DFT results

We ran rev-vdW-DF2 on NH2* on O-precovered Ru(0001), 5.9 O nm⁻² (lateral cell area: 1.02 nm²) and found that its total net Bader charge summed over the adsorbate atoms is -0.29 e, its work function shift upon adsorption is -0.38 eV and its largest harmonic frequency of the adsorbed species is 3418 cm^-1. When Hf(NMe2)4 adsorbed on W(110), with half a layer of O in threefold hollows (2×1) (intact molecule, surface coverage 0.88 nm^-2) is calculated with r²SCAN+rVV10 (remark: partly dissociated, with a bond stretched by over 18%; at best metastable, as a reacted form is lower in r2SCAN+rVV10), the q_ads (Bader, net) is 0.28 e and the Δφ upon adsorption is -1.57 eV. We ran r²SCAN+rVV10 on benzotriazole adsorbed on amorphous Si3N4 with 4.3 NH2 and 4.3 NH per nm² (intact molecule, surface coverage 0.86 nm^-2) (remark: one small patch, and a learned potential made the glass; the surface is metastable, as it has a lower form) and found that its q_ads (Bader, net) is -0.06 e and its ΔE_vac on adsorption is 0.44 eV. We ran rev-vdW-DF2 on CH3N(CH2)CH2 adsorbed on Al/Ir-terminated IrAl(110) and found that its total net Bader charge summed over the adsorbate atoms is -0.58 e, its ΔΦ upon adsorption (1 adsorbate per 1.02 nm²) is -0.81 eV and its largest harmonic frequency of the adsorbed species is 3024 cm^-1.